{"formula": "Ag2CrS2F", "sg": "#164", "case": "↑↑↓↓", "xc": "GAM", "magnetic moment [Bohr magnetons per atom]": 0.00}
{"formula": "ordered Hf0.5Zr0.25Ti0.25N", "sg": "#12", "case": "[100] axis strained uniaxially by +2%", "xc": "WC", "average DOS within approximately ±0.2 eV of the Fermi level [states/eV per atom]": 0.363}
{"formula": "tantalum germanide (Ta8Ge)", "sg": "#139", "case": "using the Ta8In cell parameters", "xc": "MS-B86bl", "average DOS within approximately ±0.2 eV of the Fermi level [states/eV per atom]": 1.010}
{"formula": "barium bismuth nitride (Ba6Bi3N2)", "sg": "#139", "case": "[110] axis strained uniaxially by +1%", "xc": "PBEsol", "mean atomic volume [Å³ per atom]": 36.1}